With WC, we obtain for Y3Mg2Al [P4/mmm] a DOS near EF (about ±0.2 eV) of 0.978 states/eV per atom.
With DFT-PBEsol, we obtain for PdCu3 [Pmm2] a DOS near EF (about ±0.2 eV) of 0.328 states/eV per atom, a mean magnitude of the group velocity on the Fermi surface of 6.987 10⁵ m/s, an orientationally averaged unscreened plasma frequency of 6.479 eV and a (ρλ)_avg over directions of 9.121 10⁻¹⁶ Ω m².
With r2SCAN+SOC, we obtain for Ag4Al3 [Immm] (-1% biaxial strain in the (001) plane) a DOS near EF (about ±0.2 eV) of 0.231 states/eV per atom.
Calculations on TiOsP [P-62m] with TM yield a DOS near EF (about ±0.2 eV) of 0.697 states/eV per atom.
With DFT-HSE06, we obtain for SrCa3Rh [Pm-3m] a DOS near EF (about ±0.2 eV) of 0.818 states/eV per atom.
With SCAN, we obtain for YTi2Rh3 [P4/mmm] (remark: doubtful) a DOS near EF (about ±0.2 eV) of 0.556 states/eV per atom.
With DFT (LDA), we obtain for V2Al [I4/mmm] a DOS near EF (about ±0.2 eV) of 0.885 states/eV per atom and a mean magnitude of the group velocity on the Fermi surface of 2.856 10⁵ m/s.
Calculations on AuGeAs2 [C2/m] (at 20 GPa) with AM05 yield a DOS near EF (about ±0.2 eV) of 0.381 states/eV per atom.
With mBEEF, we obtain for CoPt2Fe2 [I4mm] a DOS near EF (about ±0.2 eV) of 0.532 states/eV per atom, a spin polarization near EF of -48.36 % and a highest spin magnetic moment among all atomic sites of 3.229 μ_B.
With MS-B86bl, we obtain for BaAu2Ga [R-3m] a DOS near EF (about ±0.2 eV) of 0.410 states/eV per atom and a mean magnitude of the group velocity on the Fermi surface of 7.682 10⁵ m/s.
Calculations on LaCoP [I41md] with BEEF-vdW yield a DOS near EF (about ±0.2 eV) of 1.004 states/eV per atom.
With AM05, we obtain for Nb4Ta3Mo2 [P-3m1] (on the lattice of Nb4W3Mo2) a DOS near EF (about ±0.2 eV) of 1.001 states/eV per atom.